ωB97X-D3(BJ) predicts that gaseous Fe(C2Me2)(CO)4⁺ (doublet, cation of: (2-butyne)tetracarbonyliron) has a minimum Hirshfeld spin population of an individual coordinated CO of 0.01 and a highest CO ligand spin population (Hirshfeld) of 0.03.